Calculated properties

1. Ti2CGe MAX phase, (10-10) biaxial strain, ε = +1%: PBEsol volume 13.2 Å³ per atom
2. InHg2AgSe3S in Cm: r2SCAN volume 27.9 Å³ per atom
3. LiInO2 (lithium indium oxide) in R-3m: MACE-MPA-0+D3(BJ) (machine-learned potential) formation energy -1.94 eV per atom
4. WMoSc2Mg2O8 in C2/m, uniaxial strain ε = +1.5% along [010]: r2SCAN+D3(BJ)-ATM (remark: not the ground state) largest spin moment on one atom 1.598 μB
5. AgCa2O6I in R3, uniaxial strain ε = +3% along [1-100]: DD-r2SCANH calculated band gap 3.98 eV
6. Zr4Hf in Immm: PBEsol volume 22.0 Å³ per atom
7. In2BiSbS6 in Pmn21, +1.5% biaxial strain in the (100) plane: HSE06 lowest optical phonon at the zone centre (negative if imaginary) 18.78 cm⁻¹
8. Hg3ZnS3Te in Pmn21: PBEsol calculated band gap 0.00 eV
9. Ca3BBiO3 in P63/mmc: r2SCAN mean electronic relative permittivity 5.404, long-wavelength refractive index (mean over directions) 2.325, birefringence (extraordinary less ordinary index) -0.139
10. Cs2NaInCl6 (cesium sodium indium chloride) in Fm-3m: HSE06+BSE binding energy of the lowest direct exciton 0.930 eV, refractive index at 589 nm with excitons 1.847
11. BaRhNiGa2 in I-4m2: HSE06 volume 20.7 Å³ per atom
12. SnPtLaLi in F-43m: rMS-RPBEl hole mass (harmonic mean over directions) 0.260 m_e